First-principles data

| Formula | Symmetry | Case | Functional | Result |
|---|---|---|---|---|
| NaLiFe2F7 | Imma | - | r2SCAN | magnetization M 0.05 μB/atom |
| Zn6S5Se | P3m1 | - | PBEsol | formation energy -0.78 eV per atom |
| BaPb | Cmcm | - | PBEsol | mean density of states in a window of roughly ±0.2 eV centred on E_F 0.438 states/eV per atom; average Fermi velocity 3.835 10⁵ m/s |
| Ge2Bi3SbTe8 | - | sheet, -3% biaxial strain in its plane | r2SCAN | CBM depth below vacuum 3.77 eV |